PBEsol + defect scattering theory predicts that interstitial O next to a vacancy of Si in HfSi2 (Cmcm) (vacancy on the 4c Si site whose nearest neighbor is Si at 2.58 Å) (remark: not checked against measurements) has a direction-averaged residual resistivity per atomic percent in the dilute limit of 49.6 μΩ cm per at.%.
r²SCAN + defect scattering theory gives the (Oᵢ–Va(Al)) defect complex in CaAl₄ (I4/mmm) (vacancy on the 4e Al site, in a hole beside the vacant site) (remark: not checked against measurements; less reliable, as a host atom has left its site) a direction-averaged residual resistivity per atomic percent in the dilute limit of 42.1 μΩ cm per at.%, an a-axis residual resistivity per atomic percent in the dilute limit of 23.7 μΩ cm per at.% and a specific residual resistivity along the c axis (dilute limit) of 78.8 μΩ cm per at.%.
LAK + defect scattering theory gives the (Oᵢ–Va(Zr)) defect complex in ZrSi₂ (Cmcm) (remark: not checked against measurements; another form has nearly the same energy) a direction-averaged residual resistivity per atomic percent in the dilute limit of 77.7 μΩ cm per at.%.
RPBE + defect scattering theory gives the (Oᵢ–Va(Al)) defect complex in TiAl₂ (Cmmm) (V_Al(4j), a shorter than b) (remark: not checked against measurements) a direction-averaged residual resistivity per atomic percent in the dilute limit of 40.3 μΩ cm per at.%.
LAK + defect scattering theory predicts that an additional atom of phosphorus in CoSi₂ (Fm-3m) (on a Co site, having kicked out the Co atom) (remark: not checked against measurements; a host atom left its site as it relaxed; probably only metastable against splitting into two defects) has a Δρ0/c in the dilute limit of 14.0 μΩ cm per at.%.
PBEsol + defect scattering theory gives the (Cᵢ–Va(Ru)) defect complex in Ru₂Si (Pnma) (vacancy at the Ru 4c site, NN shell Si at 2.45 Å) (remark: not checked against measurements) a direction-averaged residual resistivity per atomic percent in the dilute limit of 44.9 μΩ cm per at.%.
LAK + defect scattering theory predicts that interstitial H next to a vacancy of Cu in CuAl (C2/m) (vacancy on the 4i Cu site whose nearest neighbor is Al at 2.38 Å, cell with β = 125°) (remark: not checked against measurements) has a direction-averaged residual resistivity per atomic percent in the dilute limit of 5.93 μΩ cm per at.%.
LAK + defect scattering theory predicts that S on Al's site near Al on Ru's site in RuAl (Pm-3m) (remark: not checked against measurements) has a Δρ0/c in the dilute limit of 10.9 μΩ cm per at.%.